DFT results

Task: estimate the rev-vdW-DF2 result for adsorbed CHCHCCHCC on Ir(100) (remark: this method missed its lab check).
Answer: reaction energy of formation from gaseous CH4 and gaseous H2 5.25 eV

Task: estimate the optB88-vdW//rev-vdW-DF2 result for CH3N(CH2)CH2CH2N(CH3)CH3* on Al-terminated NiAl(100) (remark: the same calculation in rev-vdW-DF2 missed its lab check).
Answer: formation energy referenced to gas-phase CH4, NH3 and H2 3.71 eV

Q: What does rev-vdW-DF2 give for adsorbed CHCHC on Rh(100) (remark: this method missed its lab check)?
A: The reaction energy of formation from gaseous CH4 and gaseous H2 is 2.97 eV.

Q: What does RPBE//rev-vdW-DF2 give for CH3CHOH on F-precovered Ru(0001) (11.8 F/nm²) (A = 1.02 nm²) (remark: the same calculation in rev-vdW-DF2 missed its lab check on clean surfaces; includes a transfer of charge that depends on the cell, and is probably overstated)?
A: The formation energy referenced to gas-phase CH4, H2O and H2 is 1.32 eV.

Q: What does rev-vdW-DF2 give for CH3CHI on O-precovered Mo(110) (10.7 O/nm²) (A = 1.12 nm²) (remark: this method missed its lab check on clean surfaces; the layer rearranges into a higher form than its reference, and a lower one may exist; an adsorbed state may be short-lived; the layer has a lower arrangement that the search missed)?
A: The formation energy referenced to gas-phase CH4, HI and H2 is 0.81 eV.